Calculated properties

At the r2SCAN level, Pb3TiO5 (P21) shows a lattice constant a of 5.460 angstrom, a unit cell dimension b of 10.56 angstrom and a c lattice constant of 5.650 angstrom. At the PBEsol level, SnAgBa (P2$_1$3) shows a lattice constant a of 7.258 angstrom, a density ρ of 6.322 g/cm^3, a ⟨d$_{NN}$⟩ of 2.950 angstrom and a closest atom–atom distance of 2.654 angstrom. According to r2SCAN, W$_{16}$PbTa$_{15}$ (I4mm) has a lattice constant a of 9.089 angstrom and a c lattice constant of 13.17 angstrom. At the r2SCAN level, a Se-for-P substitution in Pb$_3$Zr$_5$P (P6$_3$/mcm) (1 of 4 replaced) shows a lattice constant a of 8.686 angstrom, a c lattice constant of 6.079 angstrom, a mean distance between the dopant and its 6 nearest neighbours of 2.715 angstrom and a ΔV$_{atom}$/V$_{atom}$ of 0.540 %. According to r2SCAN, CoRuSrAs$_2$ (I-4m2) has a lattice constant a of 3.968 angstrom and a c lattice constant of 12.12 angstrom. According to r2SCAN, Al$_2$PtSrSi (I4mm) has a lattice constant a of 4.228 angstrom and a c lattice constant of 10.98 angstrom. At the r2SCAN+D3(BJ) level, MoW$_4$S$_{10}$ (R3m) shows a lattice constant a of 3.170 angstrom and a c lattice constant of 92.77 angstrom. At the r2SCAN level, a sheet of C$_3$NH$_5$Br shows a lattice constant a of 5.616 angstrom, a unit cell dimension b of 8.928 angstrom and a thickness t measured between outermost atomic centres of 3.855 angstrom. According to r2SCAN, the thorium thallium fluoride ThTl2F6 (P-62m, hexagonal) has a lattice constant a of 6.866 angstrom and a c lattice constant of 3.844 angstrom. At the r2SCAN level, Ge substituting for In in BaAuZnIn (R3m) (1 in 8) shows a lattice constant a of 4.572 angstrom, a c lattice constant of 18.23 angstrom, a mean distance between the dopant and its 6 nearest neighbours of 2.857 angstrom and a ΔV$_{atom}$/V$_{atom}$ of -1.213 %. According to r2SCAN, Li$_4$Au (I4/m) has a lattice constant a of 6.201 angstrom, a c lattice constant of 4.155 angstrom, a density ρ of 4.672 g/cm^3, a ⟨d$_{NN}$⟩ of 2.705 angstrom and an average distance from Au to its 12 nearest neighbors of 2.797 angstrom. At the r2SCAN level, Nb$_4$MoTa$_{19}$C$_{12}$ (P3m1) shows a lattice constant a of 6.223 angstrom and a c lattice constant of 14.81 angstrom.